2H-WS2 (space group P63/mmc), pair made of sulfur-site chlorine and a hydrogen interstitial defect, 2H polytype, at the measured lattice, charge 0, Cs symmetry, local vibrational mode: the highest of 6, mainly a stretch of W-H | r2SCAN | single-mode anharmonic fundamental ν01 2252 1/cm | anharmonic v = 0 → 2 transition wavenumber 4414 1/cm | anharmonic v = 0 → 1 transition wavenumber on deuteration (H → D) 1615 1/cm | anharmonic isotopic frequency ratio ν_H/νD 1.394 | percentage change in wavenumber from harmonic to anharmonic -3.7 %
w-AlN, pair made of the aluminum vacancy and a hydrogen interstitial defect, charge -1, C1 but nearly Cs symmetry, local vibrational mode: the highest of 3, mainly a stretch of N-H | r2SCAN | single-mode anharmonic fundamental ν01 3103 1/cm | anharmonic v = 0 → 2 transition wavenumber 6032 1/cm | anharmonic v = 0 → 1 transition wavenumber on deuteration (H → D) 2299 1/cm | anharmonic isotopic frequency ratio ν_H/νD 1.350 | percentage change in wavenumber from harmonic to anharmonic -5.2 %
zinc-blende GaAs (space group F-43m), pair made of the arsenic vacancy and a hydrogen interstitial defect, charge 0, Cs symmetry, local vibrational mode: the highest of 3, mainly a stretch of Ga-H | r2SCAN (remark: the cell may be too small; the neighbours' giving way would lower it by roughly 1%) | single-mode anharmonic fundamental ν01 1696 1/cm | anharmonic v = 0 → 2 transition wavenumber 3287 1/cm | anharmonic v = 0 → 1 transition wavenumber on deuteration (H → D) 1228 1/cm | anharmonic isotopic frequency ratio ν_H/νD 1.381 | percentage change in wavenumber from harmonic to anharmonic -5.7 %